Crystal & Symmetry & Theory & Bulk modulus [GPa] \\
\hline
Al3NbRhRu3 & Amm2 & PBEsol & 232 \\
Ca2SrZn3 & P4/mmm & PBEsol & 34 \\
CdHgSeTe3Zn2 & Cm & PBE0 & 47 \\
IBrCl2 & P-1 & LDA & 15 \\
NSiZr2 & R-3m & PBEsol & 167 \\
As3B4InPSb & P1 & PBEsol & 111 \\
HgLiNaSe4Si & I-4 & HISS & 37 \\
Sr3BSbO3 & P63/mmc & PBEsol & 57 \\